The band of the Si-H stretch of SiH3 bonded to Si (the higher in wavenumber of 2 such; one mode per cell) at the reacting site after the step Si2H6(g) → Si2H5* + H* (at the two atoms of one dimer (bare Si and bare C)) on bare Si(001)-2×1 (simulation cell of 2.4 nm²) was studied in GGA-PBEsol (remark: not checked against measurements; the product may have lower forms; rough, from few k-points), where its total in-plane IR intensity per cell (both components added) equals 25 km/mol.
Within GGA-PBEsol, the band of the rock of CH3 bonded to Si (mixed with the antisymmetric Si-C stretch of CH3 bonded to Si; motion of the slab's own bonds; the 3rd highest in wavenumber of 3 such; 3 modes per cell) at the reacting site after the step O-H* + SiMe3Cl → O-SiMe3* + HCl on amorphous SiO2 with a surface OH density of 4.1 nm⁻² (simulation cell of 1.5 nm²) (remark: not checked against measurements; one small patch, and a learned potential made the glass; the product may have lower forms; less sure, as it couples to atoms that were held; rough, from few k-points) is found to have a total in-plane IR intensity per cell (both components added) of 190 km/mol.